Calculated properties

quartz (SiO2) (P3221, no. 154), Li_i–B_Si center, charge +1, spin 1/2, about C1 symmetry, nucleus: Si with 4 O at 1.60 to 1.63 Å, 3.45 Å from the atom with the most spin
functional: DD-PBE0 on HSE06 geometries
remark: the isotropic part lacks core polarization
²⁹Si isotropic hf coupling (Axx + Ayy + Azz)/3: 1.95 MHz
axial spin-dipolar term b of the ²⁹Si A-tensor (A∥ = a_iso + 2b): -0.42 MHz

adsorbate-free Pt(111), etch step XeF2(g) → F (on 1 Pt) + XeF (on 1 Pt) (XeF2 breaking its Xe-F bond), simulation cell with a 1.07 nm² cross-section parallel to the surface
functional: r²SCAN+rVV10
remark: a structure isn't fully relaxed
q_Bader(Pt, reacting atom) at the TS: 0.19 e
q_Bader(Xe, reacting atom) at the TS: 0.88 e
q_Bader(F, reacting atom) at the TS: -0.60 e

bismuth at the Σ19 (116)[1-10] symmetric tilt boundary of body-centered cubic Mo, 1 solute atom per 0.61 nm²
functional: PBEsol
remark: the same calculation in r2SCAN missed its lab check
segregation energy at the most stable site, relative to a substitutional site in bulk Mo (negative = favorable segregation): -2.06 eV

amorphous In-Zn oxide (In:Zn = 1:5), O atom (neighbours Zn at 1.84 Å (which has 3 O), Zn at 1.96 Å (4 O), Zn at 1.96 Å (4 O), Zn at 2.21 Å (5 O)), defect-free, quenched sample 6, 1 eV broadening, energy scale calibrated to ZnO's measured peak
functional: LAK with a full core hole on r²SCAN geometries
remark: not checked against measurements; a learned potential made the glass
maximum cross-section σ_max of the 1st of 2 O K-edge absorption peaks: 0.91 Mb
O K-edge absorption cross section at the 2nd of 2 peaks: 0.60 Mb

interstitial H near the Al2O3/Si(001) interface, 3.7 Å into the Si from interface 1, the upper (001) face of Si against Al2O3, bonded to 2 Si at charge +1, bonded to 1 Si at charge -1, Fermi level at the VBM of Si, against H2 molecules
functional: HSE06
remark: one site in one model; its depth differs with its charge; not checked against measurements
ΔHf (q = +1): 0.72 eV

B at an W site in a-WN, average over sites
functional: r²SCAN
remark: not checked against measurements; a learned potential made the glass; some hops differ from the host atom's; only 2 sites gave a value; sites were chosen for an easy hop of the host's atom
Eb(solute–V_W), neighbouring pair, positive for attraction: 0.31 eV

reaction Cu(CH3)* → Cu* + CH3* on Al/Cu-terminated η2-CuAl(001) (axes b < c < a)
functional: RPBE//rev-vdW-DF2
Ea from the adsorbed reactant: 0.60 eV

anatase TiO2 (I41/amd), N on O's site, net spin 0 μB at charge +5 and 1 μB at charge +4
functional: DD-r²SCAN + one-dimensional multiphonon theory with HSE06 coupling
remark: it has rearranged away from the named sites; one charge is never the lowest (negative U); the host also self-traps holes; such values missed their lab check badly, and real capture can be far faster
direct non-radiative multiphonon capture cross-section for holes at 300 K, defect initially in charge state +4: 4.2e-20 cm²

short-circuited Ru(0001)/wurtzite AlN(0001)/Ru(0001) capacitor, 8 cation planes thick, hcp Ru strained to fit the film, abrupt single-domain model, with 1/3 N added for each outermost cation at its top interface, polarized away from the top interface
functional: PBEsol on r²SCAN+rVV10 geometries
remark: not checked against measurements; sensitive to the k-mesh in the reference capacitor
electron barrier shift ΔΦe at the upper interface (nonstoichiometric minus stoichiometric): -0.48 eV

the reaction HCOOH* → HCO* + OH* on Ru(10-15) precovered with 1.8 (Cp) per nm², 1.69 nm² cell
functional: RPBE//rev-vdW-DF2
remark: any barrier to entering the layer is left out
Ea,app (from the gas-phase reactant): 0.15 eV

clean (-111)-oriented monoclinic ZrO2 surface, F atom (bonded to 2 Zr of the surface) of reacted hexafluorobutadiene (split into C4F4 (on O and Zr) and 2 × F (on Zr)), at a coverage of 0.75/nm²
functional: HSE06 ΔSCF on r²SCAN+rVV10 geometries
remark: not checked against measurements; other products may be lower
ΔEB(F 1s) relative to gas-phase C4F6, F bonded to C at 1.35 Å: -4.81 eV

Hf at the Cu Σ11 (113) symmetric tilt GB with [1-10] tilt axis (fcc), Cu substitutional site, 1.2 Å off the boundary plane, 1 solute/0.85 nm²
functional: r²SCAN
remark: this method missed its lab check
solute segregation energy, referenced to a substitutional site in bulk Cu (negative values favour segregation): -0.20 eV

gaseous S(OiPr)2, name: diisopropoxosulfur
functional: binary-encounter-Bethe (BEB) theory on Hartree-Fock orbitals with an ωB97M-V threshold
remark: not checked against measurements
rate coefficient for ionization by electron impact (Maxwell–Boltzmann distribution, k_BT_e = 2 eV): 4.9e-16 m³/s
rate coefficient for ionization by electron impact (Maxwell–Boltzmann distribution, k_BT_e = 3 eV): 3.6e-15 m³/s
rate coefficient for ionization by electron impact (Maxwell–Boltzmann distribution, k_BT_e = 5 eV): 2.4e-14 m³/s
rate coefficient for ionization by electron impact (Maxwell–Boltzmann distribution, k_BT_e = 10 eV): 1.3e-13 m³/s

Cl-covered In0.5Ga0.5As(110) at a coverage of 5.5 Cl atoms/nm², starting from the clean surface, removal of one surface atom as GaCl3(g), simulation cell with a 1.46 nm² cross-section parallel to the surface
functional: rev-vdW-DF2//r²SCAN+rVV10
remark: not checked against measurements; a rebuilt layer, which a real surface needn't reach; an upper bound; the alloy is an ordered stand-in
minimum removal energy over the sites sampled, any ligands coming from the surface: 2.20 eV

interstitial H in amorphous In-Ga-Zn-O with an In:Ga:Zn atomic ratio of 1:2:1, 171-atom supercell, sample 5
functional: r²SCAN + transition-state theory
remark: a learned potential made the glass; the activation energy is too high, to judge by measurements
log D (base 10, D in cm²/s) at 100 °C with EF pinned at the CBM and trapping in the -1 charge state: -15.2
log D (base 10, D in cm²/s) at 200 °C with EF pinned at the CBM and trapping in the -1 charge state: -12.3
log D (base 10, D in cm²/s) at 300 °C with EF pinned at the CBM and trapping in the -1 charge state: -10.4
log D (base 10, D in cm²/s) at 400 °C with EF pinned at the CBM and trapping in the -1 charge state: -9.2

chemisorbed atomic P adlayer on mixed Al/Cu-terminated θ-CuAl2(101), 1.41 nm² of surface per periodic cell
functional: rev-vdW-DF2
remark: the surface itself rearranges
WF at 6.4 per nm²: 4.79 eV
average Bader charge per adsorbate at a coverage of 6.4 nm⁻²: -1.44 e
WF at 8.5 per nm²: 4.98 eV
average Bader charge per adsorbate at a coverage of 8.5 nm⁻²: -1.36 e